Simulation summary

1. [Ba(C2H3O2)(H2O)7]⁺ in aqueous solution, distorted dodecahedral, singlet, ligand bound by 1 carboxyl O; ligand, in any protonation state: acetate: ωB97M-V/SMD//B3LYP-D4 with no outer waters q_IAO(Ba) 1.83 e, intrinsic atomic orbital charge on the acetate ligand -0.83 e, mean IAO partial charge on the H₂O ligands 0.00 e, q_IAO(most positive H) 0.424 e
2. [Ba(HPO4)(H2O)8] in aqueous solution, capped square antiprismatic, singlet, ligand bound by 1 phosphoryl O, protonated at phosphoryl O; ligand, in any protonation state: phosphate: ωB97M-V/SMD//B3LYP-D4 with no outer waters q_IAO(Ba) 1.82 e, HPO4 ligand group charge from intrinsic atomic orbital analysis -1.68 e, mean IAO partial charge on the H₂O ligands -0.02 e, q_IAO(most positive H) 0.423 e
3. [BaF(H2O)7]⁺ in aqueous solution, distorted dodecahedral, singlet: ωB97M-V/SMD//B3LYP-D4 with no outer waters q_IAO(Ba) 1.85 e, IAO partial charge on coordinated F -0.87 e, mean IAO partial charge on the H₂O ligands 0.00 e, q_IAO(most positive H) 0.423 e